| formula | symmetry | system | method | remark | hole mass (harmonic mean over directions) [m_e] |
|---|---|---|---|---|---|
| Cs6OBr4 | R-3c | -2.25% biaxial strain in the (10-10) plane | DFT-PBEsol | doubtful | 6.082 |